When the reaction Si2H6* → 2 SiH3* on Ni/Si-terminated NiSi(111) precovered with 0.6 iPr-dad per nm² (1.54 nm² cell, iPr-dad: 1,4-diisopropyl-1,4-diazabutadiene) is calculated with r2SCAN+rVV10//rev-vdW-DF2 (remark: the same calculation in rev-vdW-DF2 missed its lab check on clean surfaces' barriers), the reverse activation barrier from the separately adsorbed products is 2.00 eV and the energy of the transition state relative to the gas-phase reactant is -0.14 eV.

When H transfer to the surface (Si₃H₈* → SiH₃SiHSiH₃* + H*) on the Si-terminated (112) slab of tetragonal MoSi₂ with a preadsorbed I layer of 5.6 atoms nm⁻² (slab cell with a surface area of 1.24 nm²) is calculated with r2SCAN+rVV10//rev-vdW-DF2 (remark: the same calculation in rev-vdW-DF2 missed its lab check on clean surfaces' barriers; the surface itself rearranges; the layer rearranges into a higher form than its reference, and a lower one may exist; the barrier may be far too high, as the path may not begin at the reactant's lowest pose; the search may have missed a lower arrangement of the layer), the reverse activation barrier from the separately adsorbed products is 1.41 eV.

When Si₂H₆(a) → SiH₃SiH₂(a) + H(a) on the Mo(110) surface with a preadsorbed fluorine density of 7.1 atoms/nm² (slab cell with a surface area of 1.12 nm²) is calculated with r2SCAN+rVV10//rev-vdW-DF2 (remark: the same calculation in rev-vdW-DF2 missed its lab check on clean surfaces' barriers; the layer rearranges into a higher form than its reference, and a lower one may exist; an adsorbate has partly split), the reverse activation barrier from the separately adsorbed products is 0.21 eV.

We ran r2SCAN+rVV10//rev-vdW-DF2 on the reaction Ir(CH2CHCH2)(CH2CCH2)* → Ir(CH2CHCH2)* + CH2CCH2* on Si-terminated IrSi(011) (axes b < a < c) precovered with 15.3 Si per nm² (slab cell with a surface area of 1.57 nm²) (remark: the same calculation in rev-vdW-DF2 missed its lab check on clean surfaces' barriers; the surface itself rearranges; an adsorbed state may be short-lived; the saddle has no imaginary mode on a rigid slab; the layer is metastable; the saddle is mainly another motion than the bond's breaking) and found that its reverse activation barrier from the separately adsorbed products is 3.26 eV.

We ran optB88-vdW//rev-vdW-DF2 on the reaction CoCl₂* → CoCl* + Cl* on Si-terminated CoSi₂(111) precovered with 9.0 Cl per nm² (slab cell with a surface area of 1.12 nm²) (remark: the same calculation in rev-vdW-DF2 missed its lab check on clean surfaces' barriers; the surface itself rearranges; the layer rearranges into a higher form than its reference, and a lower one may exist; the saddle has no imaginary mode on a rigid slab; may include a further rebuilding of the surface; the saddle is mainly another motion than the bond's breaking) and found that its reverse activation barrier from the separately adsorbed products is 0.84 eV.

When the reaction H2* + Cl* → HCl* + H* on Si-terminated PtSi(011) (axes b < a < c) precovered with 6.3 Cl per nm² (1.58 nm² cell) is calculated with RPBE//rev-vdW-DF2 (remark: the surface itself rearranges), the reverse activation barrier from the separately adsorbed products is 1.40 eV.

When Cl loss from SiH₃Cl* to form SiH₃* and Cl* on the Si-terminated (111) facet of C54-type TiSi₂ already bearing 5.9 I adatoms per nm² (slab cell with a surface area of 1.36 nm²) is calculated with r2SCAN+rVV10//rev-vdW-DF2 (remark: the same calculation in rev-vdW-DF2 missed its lab check on clean surfaces' barriers; the surface itself rearranges; the layer has a lower arrangement that the search missed; the path may rise further; only an estimate, as no saddle converged), the reverse activation barrier from the separately adsorbed products is 0.82 eV.

We ran rev-vdW-DF2 on Si₃H₈* → SiH₃SiH₂* + SiH₃* on Cp-precovered (1.9 nm⁻²) Co/Si-terminated CoSi(100) (slab cell with a surface area of 1.56 nm²) (remark: this method missed its lab check on clean surfaces' barriers) and found that its reverse activation barrier from the separately adsorbed products is 1.18 eV and its energy of the transition state relative to the gas-phase reactant is -2.71 eV.